Calculated properties

DFT (r2SCAN) run on Na atom occupying an Ta site in amorphous Ta50Si20N30, mean value over the sites sampled (remark: a learned potential made the glass) finished: electrons lost by Na according to Bader charge analysis = 0.79 e, Bader atomic volume of Na = 7.0 Å3, magnetic moment of the sodium atom, m(Na) = 0.0 Bohr magnetons, minimum interatomic distance to Na = 2.27 Å
DFT (r2SCAN) run on C49 HfSi2 (Cmcm) (remark: not checked against measurements) finished: Hf s-orbital share of the PDOS at E_F = 1 %, Hf p contribution to the projected density of states at the Fermi level = 1 %, Hf d-orbital share of the PDOS at E_F = 54 %, Si s-orbital share of the PDOS at E_F = 6 %, Si p contribution to the projected density of states at the Fermi level = 33 %, Si d-orbital share of the PDOS at E_F = 4 %
r²SCAN + spin-orbit coupling + Boltzmann transport with a constant mean free path run on LaAlSi2 (P-3m1), r2SCAN structure (remark: the same calculation in r2SCAN missed its lab check; so anisotropic that a polycrystal's value can lie far from the mean) finished: ordinary R_H at 295 K (H ∥ a, low-field limit, negative if electron-like) = -11.0 ×10⁻¹⁰ m³/C, weak-field ordinary Hall constant at 295 K for a c-axis field (positive if hole-like) = -11.7 ×10⁻¹⁰ m³/C, directionally averaged low-field Hall coefficient R_0 at T = 295 K = -11.2 ×10⁻¹⁰ m³/C
HSE06 on r²SCAN geometries run on amorphous InGaZnO4 of low density (4.75 g/cm³), In atom (bonded to 5 O; 2.75 Å from the defect) at an O vacancy holding two H (charge +2; as one H on metal and a hydroxyl; the missing O was bonded to 1 Ga and 2 Zn; nearest metals Ga at 1.8 Å, Zn at 2.5 Å, Zn at 2.8 Å, In at 3.1 Å and Ga at 3.7 Å) (remark: such values missed their lab check, which had only other elements; a learned potential made the glass) finished: C_Q(¹¹⁵In) = 212 MHz
HSE06-D3(BJ)//r²SCAN+rVV10 run on dried a-SiO2 substrate with strained Si exposed at the surface and free OH at 1.4 groups/nm², reaction HfCl4 → HfCl3* + Cl* at a full inhibitor layer of butanethiol (bound by BuSH → C4H9S* + H*; 0.7 per nm²), 1.45 nm² surface unit cell (remark: not checked against measurements; one patch of a glass that a learned potential made; the slab has a lower form) finished: ΔE_rxn (separated reactants → adsorbed products) = -1.33 eV
rev-vdW-DF2 run on adlayer of atomic Ni on Ni-terminated δ-Ni2Si(100) (axes b < a < c), 1.05 nm² surface supercell (remark: not checked against measurements; the surface itself rearranges; lies above a mixture of thinner and denser layers in rev-vdW-DF2) finished: ΔE_f per adsorbate at 19.1 nm^-2 vs. Ni(s), mean = 0.20 eV
DFT (r2SCAN) run on fluorine incorporated in place of oxygen in an amorphous In-Ga-O network (In-to-Ga ratio of 1 to 2), O site, d(O–Ga) = 1.94, 1.97 Å and d(O–In) = 2.19 Å in the pristine structure, E_F = E_CBM, chemical potentials from ½F2 and ½O2 (remark: a learned potential made the glass; not checked against measurements; one site in one model; includes a lasting rearrangement of the glass) finished: defect formation energy, q = -1 = 0.78 eV
transition-state theory on rev-vdW-DF2//r²SCAN+rVV10 run on clean Co(0001) surface, reaction [C6H5N]H* + Hf(NMe2)4 → [C6H5N]Hf(NMe2)3* + HNMe2 (Hf(NMe2)4 = tetrakis(dimethylamido)hafnium) at a full inhibitor layer of aniline (bound by aniline → C6H6N* + ½ H2; 2.0 per nm²), less one molecule per cell,, supercell area 1.47 nm², p_gas = 10 Pa (remark: not checked against measurements; with estimated vibrations) finished: log10(net TOF / s⁻¹) at 150 °C, without competing reactions = -1.2, log10(net TOF / s⁻¹) at 250 °C, without competing reactions = -2.0, log10(net TOF / s⁻¹) at 350 °C, without competing reactions = -2.5